{"formula": "4H-SiC(112̄0) with an overlayer of SiO₂", "case": "C atom (bonded to 3 Si at 1.78 to 1.79 Å; 2.1 Å from the defect's centre; 3.5 Å into the 4H-SiC from the interface) at a Si vacancy (charge -3; spin moment 1 μB; 5.3 Å into the 4H-SiC from the interface) in a stack", "xc": "PBEsol ΔSCF on HSE06 geometries", "remark": "atoms' shifts narrowly missed their lab check; one small model of the interface", "initial-state contribution to the C 1s core-level shift relative to the same atom without the defect [eV]": -2.65, "ΔEB^final(C 1s), screening term only, vs. the same atom without the defect [eV]": -0.23}
{"formula": "Si-N bond breaking in silicon nitride (modeled by the cluster Si(OH)₃-NHSi(OH)₃) by an aqueous etchant of HF plus H₃PO₄", "case": "with 3 extra water molecules treated explicitly, 1 mol L⁻¹ preassembled etchant, via an associative pathway", "xc": "r²SCAN-D4/SMD//B3LYP-D4", "remark": "this method missed its lab check; rough, as its top isn't a saddle; ωB97M-V's Si-N barriers are far below those from measured etch rates", "Δ‡G at 25 °C (greatest increase from the reactants or any preceding local minimum) [kJ mol⁻¹]": 12.8, "log10 k (Eyring, per bond, k in s⁻¹, 25 °C, 1 M preassociated etchant)": 10.5}
{"formula": "4H-SiC", "sg": "P6₃mc", "case": "substitutional gallium on the silicon site adjacent to substitutional vanadium on the silicon site, first defect on the hexagonal (h) and second on the cubic (k) Si site, net magnetic moment 1 μB when the charge is -1 and 2 μB when it is -2", "xc": "r2SCAN", "remark": "the pair isn't bound at some charges; such values missed their lab check", "Franck–Condon shift dFC in charge state -1, from the geometry of charge state -2 [eV]": 0.34, "dimensionless Huang–Rhys coupling constant S for the defect relaxing in charge state -1 from its charge -2 geometry": 4.1, "1D effective phonon energy ħΩ, charge -1, -1/-2 CCD [meV]": 74, "Franck–Condon shift dFC in charge state -2, from the geometry of charge state -1 [eV]": 0.33, "dimensionless Huang–Rhys coupling constant S for the defect relaxing in charge state -2 from its charge -1 geometry": 4.1, "1D effective phonon energy ħΩ, charge -2, -1/-2 CCD [meV]": 71}
{"formula": "CuAu-type InGaAs₂", "case": "substitutional gold on the gallium site, net magnetization 0 μB (q = 0), 1 μB (q = -1)", "xc": "r2SCAN", "remark": "the spin is unsure; such energies were too low in their lab check", "vertical photoionisation energy for electron release from charge state -1 [eV]": 0.14, "vertical PL energy, valence band hole captured by the defect at q = -1 [eV]": 0.16, "vertical photoionization energy for hole emission from charge state 0 [eV]": 0.28}
{"formula": "H2 adsorbed on Ir(100)", "xc": "rev-vdW-DF2", "remark": "this method missed its lab check; some starts fell apart, so it may be short-lived", "adsorption energy (negative values indicate binding) [eV]": -0.05}
{"formula": "beta-Ga₂O₃", "sg": "C2/m", "case": "substitutional cadmium on the gallium site, lowest-energy configuration for each charge state", "xc": "HSE06", "remark": "the supercell may bias an open shell's anisotropy; not checked against measurements", "lowest principal elastic dipole moment at charge 0 (positive sign: defect expands the lattice) [eV]": 9.1, "middle principal value of the elastic dipole tensor Pij at q = 0 (positive = expands the crystal) [eV]": 11.3, "largest principal value of the elastic dipole tensor in charge state 0 (positive for lattice expansion) [eV]": 13.2}
{"formula": "RhSi", "sg": "Pnma", "case": "vacancy-mediated ruthenium diffusion, at a Rh lattice site with a paired Rh vacancy, cell axes ordered b < a < c", "xc": "optB86b-vdW on r²SCAN geometries", "remark": "not checked against measurements; activation energies built on it missed their lab check", "activation energy for migration in the [010] direction [eV]": 2.76, "upper bound on the migration barrier within the (001) plane [eV]": 2.91, "upper limit on the migration energy for diffusion in all three dimensions [eV]": 3.47, "highest saddle-point energy for solute jumps, relative to the most stable solute–vacancy pair [eV]": 2.76}
{"formula": "(001)-oriented monoclinic HfO₂ after surface hydroxylation (7.6 × 10¹⁴ OH/cm² in bridging sites)", "case": "surface Hf atom (bonded to 6 O, and to O of the adsorbate; 1.0 Å below the adsorbate-free surface's top heavy atom) beside intact adsorbed hexafluoroacetylacetone (enol), 0.95 nm⁻² coverage", "xc": "r²SCAN ΔSCF on r²SCAN+rVV10 geometries", "remark": "its lab check passed, but had no case like this; at best metastable, as a reacted form is lower; less sure for a transition metal in a compound", "ΔEB(Hf 4f7/2) relative to the substrate line [eV]": -0.02, "Hf 4f7/2 initial-state shift vs. the substrate line [eV]": -0.18, "final-state contribution to the Hf 4f7/2 core-level shift relative to the substrate peak [eV]": 0.16}
{"formula": "an extra Nb atom in amorphous Ta4N", "case": "relaxed from the largest voids, mean over sites", "xc": "PBEsol on r²SCAN geometries", "remark": "not checked against measurements; a learned potential made the glass", "formation energy in the Nb-rich limit (bulk Nb reference) [eV]": 0.04}
{"formula": "amorphous In-Ga-Zn oxide (In:Ga:Zn = 1:2:1)", "case": "O atom (bonded to 1 In and 2 Ga; 2.82 Å from the defect) at an O vacancy (charge +2; the missing O was bonded to 1 In, 1 Ga and 1 Zn; nearest metals Ga at 1.9 Å, Zn at 2.1 Å, In at 3.0 Å, In at 3.1 Å and In at 3.4 Å)", "xc": "HSE06 on r²SCAN geometries", "remark": "such values missed their lab check; a learned potential made the glass; the structure isn't a minimum in HSE06; includes a lasting rearrangement of the glass", "¹⁷O quadrupolar coupling constant C_Q [MHz]": 6.02}
{"formula": "a single W adatom on Ag(100)", "xc": "r²SCAN+rVV10", "remark": "this method missed its lab check on barriers", "minimum activation energy for surface diffusion by hopping [eV]": 0.618, "energy barrier for the exchange mechanism with a surface atom [eV]": 0.496}
{"formula": "ferroelectric t-PbTiO₃(001) (P4mm) between (001)-oriented gold plates with no voltage across them", "case": "16 cation planes thick, TiO₂ bottom and PbO top terminations, fcc Au coherently strained to the film, atomically sharp monodomain model, upward polarization (toward the top interface), layer index counted from the interface P points away from", "xc": "r²SCAN+rVV10", "remark": "not checked against measurements; the electrode is strained by up to 5.7%", "mean net Bader charge on the cations of cation layer 7 [e]": 2.31, "mean net Bader charge on the cations of cation layer 8 [e]": 1.43, "mean net Bader charge on the cations of cation layer 9 [e]": 2.31, "mean net Bader charge on the cations of cation layer 10 [e]": 1.43, "mean net Bader charge on the cations of cation layer 11 [e]": 2.31, "mean net Bader charge on the cations of cation layer 12 [e]": 1.43}
{"formula": "rutile TiO₂", "sg": "P4₂/mnm", "case": "substitutional osmium on the titanium site, net magnetization 3 μB (q = +1), 2 μB (q = 0)", "xc": "HSE06 + one-dimensional multiphonon theory", "remark": "the carrier changes its orbital on the way; depends on the cell's size; from an extrapolated curve; other routes probably dominate; such values missed their lab check badly, and real capture can be far faster", "electron trapping cross-section at 300 K, direct multiphonon mechanism, trap charge +1 before capture [cm²]": 5.3e-15, "electron trapping cross-section at 150 K, direct multiphonon mechanism, trap charge +1 before capture [cm²]": 7.6e-15, "electron trapping cross-section at 450 K, direct multiphonon mechanism, trap charge +1 before capture [cm²]": 4.3e-15, "nonradiative electron capture coefficient at 300 K, direct multiphonon emission, for a center initially in charge state +1 [cm³/s]": 6.6e-08, "activation energy of the electron capture cross-section near 300 K, charge state +1 [eV]": -0.01}
{"formula": "one Cl atom replacing one O atom in a-InGaZnO₄ at a reduced density of 5.53 g/cm³", "xc": "HISS", "remark": "a learned potential made the glass; not checked against measurements; a lower hop is often missed; one hop doesn't show how mobile it is; the sites that gave a value needn't be typical", "std. dev. over sites of the minimum single-hop Cl migration energy, charge state +1 [eV]": 0.54}
{"formula": "VAl₃", "sg": "I4/mmm", "case": "D0₂₂, ideal tension in [001], relaxed transverse and shear stresses", "xc": "r2SCAN", "remark": "run without spin, though a magnetic state lies lower at the highest stress; past the first instability in r2SCAN", "ΔV/V0 at 17.5% tensile strain [%]": 14.6, "ΔV/V0 at 20% tensile strain [%]": 16.9, "ΔV/V0 at 22.5% tensile strain [%]": 19.1, "ΔV/V0 at 25% tensile strain [%]": 21.4, "ΔV/V0 at 27.5% tensile strain [%]": 23.5, "ΔV/V0 at 30% tensile strain [%]": 25.7}
{"formula": "h-BN", "sg": "P6₃/mmc", "case": "nitrogen antisite on the boron site adjacent to substitutional oxygen on the nitrogen site, at the measured lattice, charge +1, atom: B with 1 O at 1.38 Å and 2 N at 1.43 to 1.46 Å, 1.4 Å from the defect", "xc": "PBEsol ΔSCF on r²SCAN geometries", "remark": "such values missed their lab check, which had only other elements", "B 1s core-electron binding energy shift (ΔCEBE) relative to the pristine lattice [eV]": 1.58}